Computed values

According to PBEsol, CuAg3La4 in P4/mmm, tetragonal has a volume of 26 Å³ per atom.